Mg2Zn, (001)-oriented slab, about 10 Å thick ({0001} on the underlying hexagonal axes), with In for the outermost Mg by GGA-PBE → average nearest-neighbor distance ⟨d_NN⟩ 2.871 Å, vertical distance between the top and bottom atoms 8.048 Å, minimum distance d_min from a substitution site to any atom in the rest of the slab 2.932 Å
Tl3AsSe2S [Cm], (010) face, 14.4 Å film by r²SCAN → average nearest-neighbor distance ⟨d_NN⟩ 2.630 Å, film thickness measured between the outermost atomic centers 13.61 Å, shortest interatomic distance d_min 2.242 Å
SiGe5As3P3, free-standing 2D crystal by GGA-PBE → average nearest-neighbor distance ⟨d_NN⟩ 2.381 Å, vertical distance between the top and bottom atoms 5.065 Å, a-axis length 3.715 Å, b 21.59 Å, avg. distance from Ge to its 4 NNs 2.439 Å, avg. distance from Si to its 4 NNs 2.392 Å
V2HfTa2C5 [Imm2], (010) face, 8.8 Å film by GGA-PBE → average nearest-neighbor distance ⟨d_NN⟩ 2.107 Å, film thickness measured between the outermost atomic centers 6.789 Å, shortest interatomic distance d_min 1.974 Å